First-principles data

[DFT-PBEsol] tetragonal lead titanium oxide in P4mm, #99, neutral O vacancy (next to 1 Ti), 30-atom cell, from the pure elements: formation enthalpy = 5.01 eV
[DFT (LDA)] ζ′-Au5Sn, neutral Au vacancy (next to 10 Au and 2 Sn), 24-atom cell, Sn-rich (remark: doubtful: it includes the strain energy of another functional's geometry): formation enthalpy = 1.32 eV